Computed values

r2SCAN+rVV10 gives AuAgAl [R3m] a density of states within about 0.2 eV of the Fermi level of 0.239 states/eV per atom and a mean Fermi velocity of 11.08 10⁵ m/s.
GGA-PBE gives SiO2 (110) [I-4] (18.8 Å thin film) a surface energy of 1.58 J/m². Experiment gives SiO2 (phase not stated) a mean surface energy of 0.287 J/m².